DFT results

Sc2GaAlN4 in I-4, Pb substituting for Sc (site 2 of 2), 25% Pb by HSE03 (remark: doubtful) → total magnetization of the cell 0.013 μ_B, highest spin moment of any atom 0.007 μ_B
ordered Hg0.5Zn0.5Se0.5Te0.5 in R3m by PET-MAD-S 1.6 (machine-learned potential) → atomic volume 29.0 Å³ per atom
InI, (001) surface slab, ~12 Å thick, outermost In replaced by Tl by PBE → VBM depth below vacuum 4.96 eV
Ba4Ti2PtO10 in Cmce, neutral Ti monovacancy, relative to the pure elements, supercell of 34 atoms by PBE → defect formation enthalpy ΔH_f 12.28 eV
HfZrBr7Cl in P1 by PBE+D3(BJ) (remark: doubtful) → hole conductivity effective mass (directional harmonic mean) 1.458 m₀
PbZrBr6 in P312, sheet, 3 layers by r²SCAN+D3(BJ) → calculated energy band gap 2.97 eV
ordered CuIn0.5Al0.5O2 in R-3m, (11-20) surface, 7.7 Å thin film by RPBE+D3 → VBM depth below vacuum 4.26 eV
WGeSi in I4mm, Ge-site Sn, substituted fraction x = 1/9 by SevenNet-0 (machine-learned potential) → substitution energy 1.03 eV
Fe2PdCo3Ni3 in P31m by PBE → calculated energy band gap 0.00 eV
Ba2TaSnO6 in P4/mmm by MACE-MPA-0 (machine-learned potential) → G_H 71.52 GPa, Young's modulus (Voigt–Reuss–Hill average) 173.1 GPa, c11 222.8 GPa, c12 56.97 GPa, c13 46.64 GPa, c33 161.2 GPa
perovskite KMgF3, neutral interstitial Li atom, relative to the pure elements, supercell of 40 atoms by AM05 (remark: doubtful: it includes the strain energy of another functional's geometry) → defect formation enthalpy ΔH_f 3.45 eV
ordered BiSbS1.5Te0.25Se1.25 in Pm by r²SCAN+D3(BJ) → crystallographic density D_x 6.261 g/cc, mean nearest-neighbour distance 2.802 Å, length of lattice vector a 6.992 Å, unit-cell parameter b 4.034 Å, lattice parameter c 19.30 Å, cell angle beta (conventional cell) 96.96 degrees
GaAlAs2 in Cm, neutral Ga vacancy (site 2 of 3), 36-atom cell by MS2 → total magnetization of the cell 1.078 μ_B, highest spin moment of any atom 0.186 μ_B
γ-Y2Si2O7 in P21/c, (010) surface, 10.8 Å thin film by r2SCAN → electron affinity χ 1.92 eV
double perovskite MgLa2TiO6, (010) surface, 5.7 Å thin film by PBE → surface energy per unit area 0.93 J/m^2
Y3BiO4Cl4, sheet by PBEsol (remark: doubtful: the cell and its end members may not have kept one structure) → ΔE_mix vs. isostructural 2D BiOCl and 2D YOCl 8.338 meV atom⁻¹
TiN, neutral N monovacancy, 32-atom cell, N-rich growth conditions by PBEsol → defect formation enthalpy ΔH_f 2.92 eV
VWN2 in Pmm2, W-site Sn, dopant: Sn, 25% by r2SCAN → length of lattice vector a 2.804 Å, unit-cell parameter b 2.842 Å, lattice parameter c 4.890 Å, mean dopant-site bond length (CN = 6) 2.268 Å, relative change in mean atomic volume 3.267 %
Hf2Ni2Al in P4/mbm, (100) surface, 7.0 Å thin film by LDA (remark: doubtful: it includes the strain energy of another functional's geometry) → surface energy per unit area 2.74 J/m^2
Al4NAs2Sb in Pmm2, As-site P (site 1 of 2), substituted fraction x = 1/8 by r2SCAN → near-Fermi-level density of states (DOS, window half-width ≈ 0.4 eV) 0.061 states/eV per atom
ZnSiN2 in R3m, neutral N interstitial, 28-atom cell, from the pure elements by PBE → defect formation enthalpy ΔH_f 2.58 eV
B20 MnSi in P213, (001) surface, 6.7 Å film by WC → total magnetic moment per atom 0.84 μB per atom
Al2NP in P3m1, (11-20) surface, 10.5 Å film by r2SCAN (remark: doubtful: it includes the strain energy of another functional's geometry) → surface energy per unit area 0.29 J/m^2
AuGe2 in Fm-3m by PBEsol → length of lattice vector a 6.209 Å, crystallographic density D_x 9.498 g/cc, mean nearest-neighbour distance 2.688 Å, minimum atomic pair distance r_min 2.688 Å